Calculated properties

formula & case & method & remark & passivation reaction energy (negative if exothermic) exchanging atoms with grey As and Si (Fermi level at mid-gap of Si) [eV] \\
\hline
Si dangling bond with N_2O back-bonds and its Si swapped for As, in the interface region of Si$_2$N$_2$O on a Si(001) substrate & at a depth of 3.4 Å in amorphous Si$_2$N$_2$O from interface 2 & HSE06 & one site in one model; not checked against measurements & 2.67 \\